Simulation summary

MACE-MPA-0 (machine-learned potential) run on Ta2TiC3 (Immm), (001) surface, 18.8 Å film finished: surface energy = 3.18 J/m2
PBEsol run on (100) CuW surface (No. 129), 7.9 Å slab finished: surface energy = 2.86 J/m2